Simulation summary

the reaction Mo(CH2CHCH2)Cp(CO)2* → Mo(CH2CHCH2)Cp(CO)* + CO* on Mo(110) precovered with 1.1 (Cp) per nm², 1.75 nm² cell by harmonic transition-state theory on r²SCAN+rVV10//rev-vdW-DF2 (remark: the same calculation in rev-vdW-DF2 missed its lab check on clean surfaces' barriers; it may split as it lands; may be too fast, as any rise to the separated fragments isn't counted) => log10 of the forward rate constant in s⁻¹ (200 °C) 9.8, log10 of the forward rate constant in s⁻¹ (300 °C) 10.3, log10 of the forward rate constant in s⁻¹ (400 °C) 10.6
reaction Ru(MeCp)* → Ru(cyclo[C(CH2)CHCHCHCH])* + H* on Ru(0001) by harmonic transition-state theory on optB88-vdW//rev-vdW-DF2 (remark: the same calculation in rev-vdW-DF2 missed its lab check on barriers) => log10 of the forward rate constant in s⁻¹ (200 °C) 4.4, log10 of the forward rate constant in s⁻¹ (300 °C) 5.8, log10 of the forward rate constant in s⁻¹ (400 °C) 6.7, log10 of the backward rate constant in s⁻¹ (300 °C, per site at unit coverages) 6.9
the reaction Mo(NH2)(HF)* → Mo(NH2)* + HF* on Mo/N-terminated β-Mo2N(001) by harmonic transition-state theory on rev-vdW-DF2 (remark: this method missed its lab check on barriers; only an estimate, as no saddle converged) => log10 of the forward rate constant in s⁻¹ (200 °C) 10.1, log10 of the forward rate constant in s⁻¹ (300 °C) 10.6, log10 of the forward rate constant in s⁻¹ (400 °C) 11.0, log10 of the backward rate constant in s⁻¹ (300 °C, per site at unit coverages) 11.5
the reaction RhCl(PF3)2* → Rh(PF3)2* + Cl* on Rh(111) precovered with 3.8 NH per nm², 1.57 nm² cell by harmonic transition-state theory on RPBE//rev-vdW-DF2 (remark: it may split as it lands; may be too fast, as any rise to the separated fragments isn't counted) => log10 of the forward rate constant in s⁻¹ (200 °C) 9.4, log10 of the forward rate constant in s⁻¹ (300 °C) 10.0, log10 of the forward rate constant in s⁻¹ (400 °C) 10.5